Computed values

When an Ir dopant on a Si site ($\mathrm{Ir_{Si}}$) (site 5 of 5) in trigonal SiC (space group P3m1) (1/20 substitution) is calculated with HSE06, the calculated gap between the highest occupied and lowest unoccupied levels is 0.115 eV. When a Sb dopant on a Mo site ($\mathrm{Sb_{Mo}}$) in Chevrel-phase Mo$_3$S$_4$ (1/12 substitution) is calculated with PBEsol, the calculated gap between the highest occupied and lowest unoccupied levels is 0.000 eV. We ran PBEsol on a neutral Ge-on-Br antisite defect ($\mathrm{Ge_{Br}}$) (5-fold site) in monoclinic Ba$_4$GeBr$_4$ (space group C2/m) (27-site supercell) (remark: doubtful: the moment doesn't fit the electron count, so bands are partly filled on this k-mesh) and found that its calculated gap between the highest occupied and lowest unoccupied levels is 0.000 eV and its calculated largest spacing between adjacent energy levels near the Fermi level is 0.557 eV. We ran HSE06 on a Na dopant on a Cu site ($\mathrm{Na_{Cu}}$) in stannite SnCdCu$_2$Se$_4$ (1/8 substitution) and found that its calculated gap between the highest occupied and lowest unoccupied levels is 0.718 eV. When Ir substituting for Ag in Ag2CO3 (space group P21/m) (25% Ir) is calculated with HSE06, the calculated gap between the highest occupied and lowest unoccupied levels is 0.000 eV. We ran RS-DDH on a neutral missing Zn atom ($\mathrm{V_{Zn}}$) in monoclinic InZnGeN$_3$ (space group P2$_1$) (36-site supercell) and found that its calculated gap between the highest occupied and lowest unoccupied levels is 1.188 eV, its total magnetic moment per cell is 2 μ_B and its maximum spin magnetic moment on a single atom is 0.652 μ_B. When Br substituting for Se (next to 1 Ag, 2 Al and 1 Sn) in AgAlSnSe4 (space group Imma) (1 in 16) is calculated with r2SCAN, the calculated gap between the highest occupied and lowest unoccupied levels is 0.000 eV. When a neutral missing As atom ($\mathrm{V_{As}}$) (next to 4 In) in monoclinic Ga$_2$In$_5$As$_3$Sb$_4$ (space group Cm) (42-site supercell) is calculated with r2SCAN+D3(BJ)-ATM, the calculated gap between the highest occupied and lowest unoccupied levels is 0.000 eV. When a neutral Pb-on-Sn antisite defect ($\mathrm{Pb_{Sn}}$) in monoclinic SnPbSeTe (space group P2/m) (32-site supercell) is calculated with PBEsol, the calculated gap between the highest occupied and lowest unoccupied levels is 0.018 eV. When a neutral Li interstitial in Pt5S4Se6 (space group P3m1) (60-atom cell) is calculated with GFN1-xTB (tight binding), the calculated gap between the highest occupied and lowest unoccupied levels is 0.000 eV. When orthorhombic HgCd$_3$Se$_2$Te$_2$ (space group Cmm2) is calculated with PBEsol+D3(BJ), the calculated gap between the highest occupied and lowest unoccupied levels is 0.000 eV. When a Bi dopant on a Te site ($\mathrm{Bi_{Te}}$) (next to 2 Cd and 2 Hg) in triclinic Hg$_3$Cd$_5$Se$_6$Te$_2$ (space group P1) (1/4 substitution) is calculated with HSE06, the calculated gap between the highest occupied and lowest unoccupied levels is 0.000 eV. We ran LDA on a Mn dopant on a Co site ($\mathrm{Mn_{Co}}$) in cubic GaCoMo (space group F$\bar{4}$3m) (1/8 substitution) (remark: doubtful: the moment doesn't fit the electron count, so bands are partly filled on this k-mesh) and found that its calculated gap between the highest occupied and lowest unoccupied levels is 0.000 eV. When a neutral Te-on-Se antisite (next to 1 Pd, 2 Pt and 1 Te) in PtPdTe2Se2 (space group Pc) (24-atom cell) is calculated with HSEsol, the calculated gap between the highest occupied and lowest unoccupied levels is 0.000 eV. We ran HSE06 on an As dopant on a S site ($\mathrm{As_{S}}$) (site 5 of 6) in monoclinic NaP$_2$SbS$_6$ (space group P2$_1$) (1/24 substitution) and found that its calculated gap between the highest occupied and lowest unoccupied levels is 1.590 eV, its total magnetic moment per cell is 1 μ_B and its maximum spin magnetic moment on a single atom is 0.381 μ_B. When the neutral F interstitial ($\mathrm{F_{i}}$) in monoclinic Al$_4$N$_3$P (space group Pm) (32-site supercell) is calculated with r2SCAN, the calculated gap between the highest occupied and lowest unoccupied levels is 0.000 eV. When a neutral Ni vacancy in ScNiAlO4 (space group Imma) (28-atom cell) is calculated with TASK (remark: not the ground state), the calculated gap between the highest occupied and lowest unoccupied levels is 0.000 eV. When a neutral Zn vacancy (next to 3 S and 1 Se) in Mg2Zn3S4Se (space group Cm) (30-atom cell) is calculated with DD-r2SCANH (remark: doubtful: the moment doesn't fit the electron count, so bands are partly filled on this k-mesh), the calculated gap between the highest occupied and lowest unoccupied levels is 0.000 eV, the total magnetic moment per cell is 1 μ_B and the maximum spin magnetic moment on a single atom is 0.381 μ_B. When Sb substituting for Se (site 3 of 3) in K2TeSe3 (space group P21/c) (1 in 12) is calculated with DD-r2SCANH (remark: doubtful: the k-mesh, or the interpolation on it, may be too coarse), the calculated gap between the highest occupied and lowest unoccupied levels is 0.488 eV. When a Se dopant on an O site ($\mathrm{Se_{O}}$) (3-fold site) in orthorhombic GaAgO$_2$ (space group Pna2$_1$) (1/16 substitution) is calculated with LDA, the calculated gap between the highest occupied and lowest unoccupied levels is 0.000 eV. We ran HSE06 on a Sn dopant on an In site ($\mathrm{Sn_{In}}$) in hexagonal InCa$_3$Na$_3$P$_4$ (space group P6$_3$mc) (1/4 substitution) and found that its calculated gap between the highest occupied and lowest unoccupied levels is 0.000 eV. We ran SCAN+rVV10 on 1T-TiS2 (space group P-3m1) and found that its calculated gap between the highest occupied and lowest unoccupied levels is 0.162 eV. We ran LDA on Pb substituting for Sn in Cd2Sn2PSb3 (space group C2) (1 in 8) and found that its calculated gap between the highest occupied and lowest unoccupied levels is 0.000 eV. We ran PBEsol on the neutral In self-interstitial ($\mathrm{In_{i}}$) in trigonal In$_8$P$_5$As$_3$ (space group P3m1) (48-site supercell) and found that its calculated gap between the highest occupied and lowest unoccupied levels is 0.000 eV.